DFT results

crystal  symmetry  case  theory  remark  result
Mo2N  I41/amd  dissolved Cu, rich limits set by the pure elements or spontaneous vacancies, ignoring other compounds  r²SCAN  not checked against measurements; the host's order may not be its lowest; the perfect host can distort, which makes this less sure; a lower, rearranged form of the interstitial may be missing; this route is in doubt  Q_int (equilibrium, Mo-rich, from the most stable site) 5.09 eV; Q_int (equilibrium, N-rich, from the most stable site) 5.11 eV
Nb4N3  I4/mmm, no. 139  dissolved W, element-rich limits at μ_i = μ_i(pure element) or where a vacancy formation energy reaches zero, other compounds neglected  r²SCAN  not checked against measurements; this route is in doubt  Q_int (equilibrium, Nb-rich, from the most stable site) 9.34 eV; Q_int (equilibrium, N-rich, from the most stable site) 10.97 eV
molybdenum disilicide  I4/mmm, no. 139  dissolved Ta, element-rich limits at μ_i = μ_i(pure element) or where a vacancy formation energy reaches zero, other compounds neglected  r²SCAN  not checked against measurements; may not be converged with the cell's size; this route is in doubt  Q_int (equilibrium, Mo-rich, from the most stable site) 8.64 eV; Q_int (equilibrium, Si-rich, from the most stable site) 10.05 eV
iridium oxide  P4_2/mnm, no. 136  dissolved Ru, element-rich limits at μ_i = μ_i(pure element) or where a vacancy formation energy reaches zero, other compounds neglected  r²SCAN  not checked against measurements  Q_int (equilibrium, Ir-rich, from the most stable site) 5.52 eV; Q_int (equilibrium, O-rich, from the most stable site) 8.38 eV
Ti2N  P42/mnm  dissolved Co, rich limits set by the pure elements or spontaneous vacancies, ignoring other compounds  RPBE on r2SCAN geometries  not checked against measurements  Q_int (equilibrium, Ti-rich, from the most stable site) 1.41 eV; Q_int (equilibrium, N-rich, from the most stable site) 2.64 eV
WSi2  I4/mmm  dissolved Li, rich limits set by the pure elements or spontaneous vacancies, ignoring other compounds  optB86b-vdW on r2SCAN geometries  not checked against measurements; may not be converged with the cell's size; this route is in doubt  Q_int (equilibrium, W-rich, from the most stable site) 5.40 eV; Q_int (equilibrium, Si-rich, from the most stable site) 4.94 eV
titanium nitride  Fm-3m, no. 225  dissolved Ag, element-rich limits at μ_i = μ_i(pure element) or where a vacancy formation energy reaches zero, other compounds neglected  PBEsol on r2SCAN geometries  not checked against measurements  Q_int (equilibrium, Ti-rich, from the most stable site) 7.33 eV; Q_int (equilibrium, N-rich, from the most stable site) 9.87 eV
WN  Pm-3m  dissolved Ni, rich limits set by the pure elements or spontaneous vacancies, ignoring other compounds  r²SCAN  not checked against measurements; this route is in doubt  Q_int (equilibrium, W-rich, from the most stable site) 5.95 eV; Q_int (equilibrium, N-rich, from the most stable site) 5.95 eV
niobium nitride  P-6m2, no. 187  dissolved Mo, element-rich limits at μ_i = μ_i(pure element) or where a vacancy formation energy reaches zero, other compounds neglected  RPBE on r2SCAN geometries  not checked against measurements  Q_int (equilibrium, Nb-rich, from the most stable site) 11.62 eV; Q_int (equilibrium, N-rich, from the most stable site) 13.53 eV
titanium disilicide  Fddd, no. 70  dissolved Ru, element-rich limits at μ_i = μ_i(pure element) or where a vacancy formation energy reaches zero, other compounds neglected  optB86b-vdW on r2SCAN geometries  not checked against measurements  Q_int (equilibrium, Ti-rich, from the most stable site) 2.28 eV; Q_int (equilibrium, Si-rich, from the most stable site) 3.93 eV
tungsten carbide  P-6m2, no. 187  dissolved Mn, element-rich limits at μ_i = μ_i(pure element) or where a vacancy formation energy reaches zero, other compounds neglected  optB86b-vdW on r2SCAN geometries  not checked against measurements  Q_int (equilibrium, W-rich, from the most stable site) 8.23 eV; Q_int (equilibrium, C-rich, from the most stable site) 8.72 eV
TaSi2  P6222  dissolved Mn, rich limits set by the pure elements or spontaneous vacancies, ignoring other compounds  RPBE on r2SCAN geometries  not checked against measurements  Q_int (equilibrium, Ta-rich, from the most stable site) 3.89 eV; Q_int (equilibrium, Si-rich, from the most stable site) 4.23 eV
CoSi2  Fm-3m  dissolved Ru, rich limits set by the pure elements or spontaneous vacancies, ignoring other compounds  RPBE on r2SCAN geometries  not checked against measurements  Q_int (equilibrium, Co-rich, from the most stable site) 2.44 eV; Q_int (equilibrium, Si-rich, from the most stable site) 2.52 eV
TaC  Fm-3m  dissolved Li, rich limits set by the pure elements or spontaneous vacancies, ignoring other compounds  r²SCAN  not checked against measurements  Q_int (equilibrium, Ta-rich, from the most stable site) 5.85 eV; Q_int (equilibrium, C-rich, from the most stable site) 6.48 eV
diniobium nitride  P-31m, no. 162  dissolved Ru, element-rich limits at μ_i = μ_i(pure element) or where a vacancy formation energy reaches zero, other compounds neglected  r²SCAN  not checked against measurements; a lower, disordered structure isn't counted; this route is in doubt  Q_int (equilibrium, Nb-rich, from the most stable site) 4.21 eV; Q_int (equilibrium, N-rich, from the most stable site) 5.79 eV
zirconium nitride  Fm-3m, no. 225  dissolved Si, element-rich limits at μ_i = μ_i(pure element) or where a vacancy formation energy reaches zero, other compounds neglected  optB86b-vdW on r2SCAN geometries  not checked against measurements; this route is in doubt  Q_int (equilibrium, Zr-rich, from the most stable site) 7.66 eV; Q_int (equilibrium, N-rich, from the most stable site) 8.34 eV
HfN  Fm-3m  dissolved Ti, rich limits set by the pure elements or spontaneous vacancies, ignoring other compounds  RPBE on r2SCAN geometries  not checked against measurements  Q_int (equilibrium, Hf-rich, from the most stable site) 10.00 eV; Q_int (equilibrium, N-rich, from the most stable site) 10.77 eV
tantalum hemicarbide  P-3m1, no. 164  dissolved Ni, element-rich limits at μ_i = μ_i(pure element) or where a vacancy formation energy reaches zero, other compounds neglected  r²SCAN  not checked against measurements  Q_int (equilibrium, Ta-rich, from the most stable site) 3.36 eV; Q_int (equilibrium, C-rich, from the most stable site) 4.46 eV
TaN  P-6m2  dissolved Ni, rich limits set by the pure elements or spontaneous vacancies, ignoring other compounds  RPBE on r2SCAN geometries  not checked against measurements  Q_int (equilibrium, Ta-rich, from the most stable site) 7.14 eV; Q_int (equilibrium, N-rich, from the most stable site) 9.03 eV
Ta4N5  I4/m  dissolved Ag, rich limits set by the pure elements or spontaneous vacancies, ignoring other compounds  optB86b-vdW on r2SCAN geometries  not checked against measurements; this route is in doubt  Q_int (equilibrium, Ta-rich, from the most stable site) 5.84 eV; Q_int (equilibrium, N-rich, from the most stable site) 5.71 eV
molybdenum mononitride  Pnma, no. 62  dissolved Al, element-rich limits at μ_i = μ_i(pure element) or where a vacancy formation energy reaches zero, other compounds neglected  PBEsol on r2SCAN geometries  not checked against measurements; the perfect host can distort, which makes this less sure; this route is in doubt  Q_int (equilibrium, Mo-rich, from the most stable site) 9.25 eV; Q_int (equilibrium, N-rich, from the most stable site) 10.32 eV
divanadium nitride  P-31m, no. 162  dissolved W, element-rich limits at μ_i = μ_i(pure element) or where a vacancy formation energy reaches zero, other compounds neglected  optB86b-vdW on r2SCAN geometries  not checked against measurements; this route is in doubt  Q_int (equilibrium, V-rich, from the most stable site) 6.73 eV; Q_int (equilibrium, N-rich, from the most stable site) 8.37 eV
zirconium  P6_3/mmc, no. 194  dissolved Si  RPBE on r2SCAN geometries  the same calculation in r2SCAN missed its lab check  activation energy for interstitial diffusion at equilibrium, referenced to the most stable site 1.74 eV
ZrB2  P6/mmm  dissolved Ru, rich limits set by the pure elements or spontaneous vacancies, ignoring other compounds  optB86b-vdW on r2SCAN geometries  not checked against measurements; may not be converged with the cell's size; this route is in doubt  Q_int (equilibrium, Zr-rich, from the most stable site) 6.89 eV; Q_int (equilibrium, B-rich, from the most stable site) 9.76 eV